First-principles data

formula  symmetry  method  result
CuRu3Sc4  P4/mmm  r2SCAN  colour CIELAB (L*) 74; colour CIELAB (a*) 3; colour CIELAB (b*) 7; colour CIELAB (C*) 7
Pt3IrCa2Si4  P-4m2  r2SCAN  permittivity at 633 nm (ε1) -5.4; permittivity at 633 nm (ε2) 14